Crystal & Case & Theory & Remark & Result \\
\hline
amorphous HfO$_{2}$ slab, bare before 10.0 HF per nm² were added & recoil ejection of H from the surface, outward normal impulse on the hydrogen atom, bound to 1 surface fluorine atom and recessed 2.12 Å from the highest atom, recoil energy 7.709 eV, one trajectory in a 1.19 nm² cell at 0 K & r2SCAN molecular dynamics & a learned potential made the glass & perpendicular kinetic energy E$_{⊥}$ of H at 1.42 fs 7.12 eV; perpendicular kinetic energy E$_{⊥}$ of H at 2.96 fs 5.26 eV; perpendicular kinetic energy E$_{⊥}$ of H at 4.82 fs 2.74 eV; perpendicular kinetic energy E$_{⊥}$ of H at 7.19 fs 1.18 eV; perpendicular kinetic energy E$_{⊥}$ of H at 11.53 fs 0.42 eV; perpendicular kinetic energy E$_{⊥}$ of H at 18.55 fs 0.22 eV \\
initially clean Si(100)-p(2×2) (asymmetric dimers) with 3.4 H/nm² added & recoil ejection of H from the surface, single recoil event of 3.7 eV, outermost H knocked outward at 0° to the surface normal, 1 H-Si bond to the substrate, 1.18 nm² supercell at 0 K & r2SCAN molecular dynamics & - & perpendicular kinetic energy E$_{⊥}$ of H at 2.14 fs 2.60 eV; perpendicular kinetic energy E$_{⊥}$ of H at 4.94 fs 1.20 eV; perpendicular kinetic energy E$_{⊥}$ of H at 9.13 fs 0.52 eV; perpendicular kinetic energy E$_{⊥}$ of H at 15.1 fs 0.25 eV \\